At the GGA-PBE level, neutral H(i) in cubic spinel cadmium indate (28-atom supercell) shows a greatest distance moved by any host atom of 0.428 Å.
At the RPBE level, In(Cu) in copper zinc selenide CuZnSe2 [R3m, No. 160] (substituted fraction x = 1/7) shows a near-Fermi-level density of states (DOS, window half-width ≈ 0.4 eV) of 0.436 states/eV per atom.